DFT results

compound, symmetry, case, theory, remark, result
MnAsS4, -, "point defect S_As^0 in a sheet, 36 atoms/cell", hybrid DFT (HSE06), -, density of states within about 0.4 eV of the Fermi level 0.139 states/eV per atom; spin polarisation near the Fermi level 10.09 %; net spin moment of the cell 13.78 μB; largest spin moment on one atom 3.176 μB
orthorhombic Mg2Ag5Cu, Pbam, -, SCAN+rVV10, -, density of states within about 0.4 eV of the Fermi level 0.275 states/eV per atom
cubic Ti2Ni, Fd-3m, "point defect Mo_Ti (6-fold site), 1 of 16 replaced", hybrid DFT (HSE06), -, density of states within about 0.4 eV of the Fermi level 0.619 states/eV per atom
hexagonal Pt2Si, P-62m, "point defect Ni_Pt (11-fold site), doped with 16.7% nickel", optB88-vdW, -, density of states within about 0.4 eV of the Fermi level 0.295 states/eV per atom
monoclinic ScHfZr2N, P2/m, "point defect Bi_Sc, 1 of 6 replaced", hybrid DFT (HSE06), "doubtful: the cells may differ in a second way, such as a distortion that only some of them made, so their differences needn't come from the stated change", density of states within about 0.4 eV of the Fermi level 0.622 states/eV per atom
Sc6SbSe5, C2/m, "Te substituting for Se (site 1 of 3), 1 in 20", DFT (r2SCAN), -, density of states within about 0.4 eV of the Fermi level 0.585 states/eV per atom
monoclinic Ba4Se2IBr, P2/m, "point defect Te_Se (site 2 of 2), 1 of 8 replaced", DFT (PBEsol), -, density of states within about 0.4 eV of the Fermi level 0.441 states/eV per atom
LaRhPd2Al4, R-3m, "neutral Al-on-Rh antisite, 32-atom cell", DFT (PBEsol), -, density of states within about 0.4 eV of the Fermi level 0.469 states/eV per atom
orthorhombic Sr2Cu3S5, Immm, -, DFT (LDA), -, density of states within about 0.4 eV of the Fermi level 0.435 states/eV per atom
hexagonal SrCaCu4Al6, P6/mmm, -, PBEsol+D3(BJ), doubtful, density of states within about 0.4 eV of the Fermi level 0.321 states/eV per atom
hexagonal TaNb3C2N2, P-6m2, -, r2SCAN+SOC, -, density of states within about 0.4 eV of the Fermi level 0.367 states/eV per atom
trigonal Rh2Pt7, P-31m, "point defect V_Rh^0, 27 atoms/cell", hybrid DFT (HSE06), -, density of states within about 0.4 eV of the Fermi level 1.077 states/eV per atom
Bi3Te4, -, sheet, WC, doubtful, density of states within about 0.4 eV of the Fermi level 0.424 states/eV per atom
orthorhombic Sn2SiGe3, Pmm2, "point defect Bi_Ge (next to 2 Ge and 2 Si), 1 of 12 replaced", DFT (LDA), -, density of states within about 0.4 eV of the Fermi level 0.207 states/eV per atom
hexagonal BaCuBi, P-6m2, "point defect Ag_Cu, 1 of 8 replaced", r2SCAN+SOC, -, density of states within about 0.4 eV of the Fermi level 0.287 states/eV per atom
trigonal Si3CGe2, P3m1, -, DFT (LDA), -, density of states within about 0.4 eV of the Fermi level 0.150 states/eV per atom
orthorhombic ZrTiGe, Ima2, -, DFT (r2SCAN), -, density of states within about 0.4 eV of the Fermi level 0.596 states/eV per atom; energy of mixing from Zr2Ge and Ti2Ge in the I4/mcm structure 43.80 meV/atom
rhombohedral Sc4Ir2PdZn, R-3m, -, DFT (r2SCAN), -, density of states within about 0.4 eV of the Fermi level 0.511 states/eV per atom
Au2Cu3InSn6, Cm, "neutral Sn vacancy (next to 4 Au and 2 Cu), 36-atom cell", DFT (PBEsol), -, density of states within about 0.4 eV of the Fermi level 0.365 states/eV per atom
TiNb3Ni4, I4mm, -, hybrid DFT (HSE06), -, density of states within about 0.4 eV of the Fermi level 0.420 states/eV per atom; energy of mixing from TiNi and NbNi in the P4/nmm structure -41.52 meV/atom
orthorhombic TiCoSn, Pnma, -, HISS, -, density of states within about 0.4 eV of the Fermi level 0.334 states/eV per atom
Fe5Rh3, Im-3m, -, DFT (PBEsol), -, density of states within about 0.4 eV of the Fermi level 0.847 states/eV per atom; spin polarisation near the Fermi level -48.14 %; largest spin moment on one atom 3.013 μB; magnetocrystalline anisotropy (positive for an easy axis) 0.000 meV/atom; magnetocrystalline anisotropy per volume (positive for an easy axis) 0.000 MJ/m³; orbital moment of the most magnetic element 0.064 μB
trigonal ZrRuAl, P31m, "point defect V_Zr^0, 27 atoms/cell", SCAN, -, density of states within about 0.4 eV of the Fermi level 0.617 states/eV per atom
orthorhombic ZrNiB4, Cmmm, -, AM05, -, density of states within about 0.4 eV of the Fermi level 0.308 states/eV per atom
hexagonal Sb2Te, P-3m1, -, HSE06+D3(BJ), -, density of states within about 0.4 eV of the Fermi level 0.101 states/eV per atom
tetragonal MgNi4P2, P42/mnm, -, DFT (PBEsol), -, density of states within about 0.4 eV of the Fermi level 0.521 states/eV per atom
hexagonal Ti4GaC2S, P-6m2, "point defect Ge_Ga, 1 of 4 replaced", DFT (PBEsol), -, density of states within about 0.4 eV of the Fermi level 0.315 states/eV per atom
tetragonal Pt2Pd9Cu, P4/mmm, "point defect V_Cu^0, 48 atoms/cell", r2SCAN+SOC, -, density of states within about 0.4 eV of the Fermi level 1.404 states/eV per atom
tetragonal Mo4Al3, I4/mmm, "point defect Fe_Mo (next to 6 Al and 8 Mo), 1 of 20 replaced", DFT (r2SCAN), -, density of states within about 0.4 eV of the Fermi level 0.529 states/eV per atom
orthorhombic Y4ON, F222, -, DFT (PBEsol), -, density of states within about 0.4 eV of the Fermi level 0.765 states/eV per atom; energy of mixing from Y2O and Y2N in the I41/amd structure -12.29 meV/atom
tetragonal Mg2BiO4, I41/amd, "point defect V_Mg^0, 28 atoms/cell", DFT (PBEsol), -, density of states within about 0.4 eV of the Fermi level 0.190 states/eV per atom
Ta6S11Br, P3, far pair, HSE06+D3(BJ), -, density of states within about 0.4 eV of the Fermi level 0.433 states/eV per atom